Computed values

When A15 Nb3Au (-1.5% (111) biaxial strain) is calculated with PET-OMat-S (machine-learned potential) (remark: without LO-TO splitting), the ω_max(Γ) is 241 1/cm.
We ran PBEsol on Hf2ZrN (space group Cmmm) (+1.2% uniaxial strain along [010]) (remark: without LO-TO splitting) and found that its ω_max(Γ) is 630 1/cm.